Simulation summary

Compound	Case	Functional	Remark	Result
F-terminated Si(111) with one F per top-layer Si atom	etch step (*Si)3Si• + HCl(g) → (*Si)3SiCl + H(g) (the dangling bond taking Cl from HCl), 1.15 nm² cell	transition-state theory on r2SCAN+rVV10	this method missed its lab check on barriers; semilocal DFT tends to lower or remove radicals' barriers	log10 of the reaction rate per free site (s⁻¹) from the gas at 1 Torr and 25 °C -3.9; log10 of the reaction rate per free site (s⁻¹) from the gas at 1 Torr and 250 °C -0.5; log10 of the reaction rate per free site (s⁻¹) from the gas at 1 Torr and 600 °C 1.6; log10 k_ads→TS (s⁻¹) at 25 °C, adsorbed state as reactant 1.6; log10 k_ads→TS (s⁻¹) at 250 °C, adsorbed state as reactant 6.4
Si₀.₅Ge₀.₅(100)-(2×1) slab with every dimer atom bonded to a single Cl	etch step Cl2(g) → Cl (near the surface, with no covalent bond to it) + Cl (on a further Si), with none of the surface's bonds parted (the first reaction of Cl2 near the Si-Si back bond of (*Si)SiCl3; once the site has reacted with 2 Cl2), 1.22 nm² cell	transition-state theory on rev-vdW-DF2//r2SCAN+rVV10	r2SCAN+rVV10 missed its lab check on barriers; a higher saddle may lie on the way; a lower path may exist; another bond may react more easily; includes the strain of a crowded layer; one random arrangement of the alloy	log10 of the reaction rate per free site (s⁻¹) from the gas at 1 Torr and 25 °C -10.5; log10 of the reaction rate per free site (s⁻¹) from the gas at 1 Torr and 250 °C -5.0; log10 of the reaction rate per free site (s⁻¹) from the gas at 1 Torr and 600 °C -2.0; log10 k_ads→TS (s⁻¹) at 25 °C, adsorbed state as reactant -3.8; log10 k_ads→TS (s⁻¹) at 250 °C, adsorbed state as reactant 2.7
(110) face of germanium capped with chlorine atoms	reaction SiH4(g) + Cl* → H* + SiH3Cl(g) (exchange with a surface group; the two bonds swap partners) at a surface Ge atom, 1.36 nm² cell	transition-state theory on ωB97M-V//r2SCAN+rVV10	not checked against measurements; includes the strain of a crowded layer	log10 of the reaction rate per free site in s⁻¹ from the gas at 1 Torr and 300 °C -13.8; log10 of the reaction rate per free site in s⁻¹ from the gas at 1 Torr and 400 °C -11.4; log10 of the reaction rate per free site in s⁻¹ from the gas at 1 Torr and 500 °C -9.5; log10 k_ads→TS (k in s⁻¹) at 300 °C -7.2; log10 k_ads→TS (k in s⁻¹) at 400 °C -4.7
hydroxylated (0001) surface of α-quartz SiO₂ with 9.7 geminal Si-OH groups per nm²	etch step (*O)2SiF2 + H2(g) → (*O)SiHF2 + *OH (H2 breaking the Si-O back bond), 1.44 nm² cell	transition-state theory on HSE06-D3(BJ)//r2SCAN+rVV10 with a CCSD(T) cluster correction	r2SCAN+rVV10 missed its lab check on barriers; a higher saddle may lie on the way; a lower path may exist	log10 of the reaction rate per free site in s⁻¹ from the gas phase at 1 Torr and 25 °C -42.7; log10 of the reaction rate per free site in s⁻¹ from the gas phase at 1 Torr and 250 °C -22.7; log10 of the reaction rate per free site in s⁻¹ from the gas phase at 1 Torr and 600 °C -12.0
amorphous InGaZnO4 with 6.9 OH per nm²	reaction O-W(NtBu)2(NMe2)* + H2O → O-W(NtBu)2(OH)* + HNMe2 (co-reactant's ligand exchange; following O-H* + W(NtBu)2(NMe2)2 → O-W(NtBu)2(NMe2)* + HNMe2; the grafted W is bonded to one O and one OH of the surface), 1.16 nm² cell	transition-state theory on ωB97M-V//r2SCAN+rVV10	r2SCAN+rVV10 missed its lab check on barriers; a higher saddle may lie on the way; one patch of a glass that a learned potential made	log10 of the reaction rate per free site in s⁻¹ from the gas at 1 Torr and 200 °C -1.6; log10 of the reaction rate per free site in s⁻¹ from the gas at 1 Torr and 300 °C -1.1; log10 of the reaction rate per free site in s⁻¹ from the gas at 1 Torr and 400 °C -0.7; log10 k_ads→TS (k in s⁻¹) at 100 °C -2.9; log10 k_ads→TS (k in s⁻¹) at 200 °C 0.3; log10 k_ads→TS (k in s⁻¹) at 300 °C 2.4
otherwise hydrogen-covered InN(0001) surface	reaction In(CH3)3(g) + NH2* → NH(In(CH3)2)* + CH4(g) (exchange with a surface group; the two bonds swap partners) at a surface In atom, H on three top atoms in four, a neighbouring In bears H, 1.30 nm² cell	transition-state theory on RPBE//r2SCAN+rVV10	not checked against measurements; a lower path may exist; the surface rearranged as it relaxed	log10 of the reaction rate per free site in s⁻¹ from the gas at 1 Torr and 400 °C -11.1; log10 of the reaction rate per free site in s⁻¹ from the gas at 1 Torr and 550 °C -9.1; log10 of the reaction rate per free site in s⁻¹ from the gas at 1 Torr and 700 °C -7.6
otherwise hydrogen-terminated 4H-SiC(0001) surface with steps one bilayer high	reaction H(g) + Cl* → HCl(g) (abstraction by a radical) at a surface C atom at a step's edge, a neighbouring C bears H, 2.62 nm² cell	transition-state theory on RPBE//r2SCAN+rVV10	r2SCAN+rVV10 missed its lab check on barriers	log10 of the reaction rate per free site in s⁻¹ from the gas at 1 Torr and 1100 °C 5.4
β-phase Si₃N₄ (0001) surface functionalized with NH₂ at 6.0 groups/nm² and NH at 6.0 groups/nm²	etch step (*N)2(*NH)Si(OCH3) + HF(g) → (*N)2(*NH)SiF + CH3OH(g) (HF replacing OCH3), 1.50 nm² cell	transition-state theory on rev-vdW-DF2//r2SCAN+rVV10	r2SCAN+rVV10 missed its lab check on barriers	log10 of the reaction rate per free site in s⁻¹ from the gas phase at 1 Torr and 250 °C -8.8; log10 of the reaction rate per free site in s⁻¹ from the gas phase at 1 Torr and 600 °C -4.3; log10 of the elementary-step rate constant in s⁻¹ from the adsorbed state at T = 25 °C -17.4; log10 of the elementary-step rate constant in s⁻¹ from the adsorbed state at T = 250 °C -4.6; log10 of the elementary-step rate constant in s⁻¹ from the adsorbed state at T = 600 °C 2.2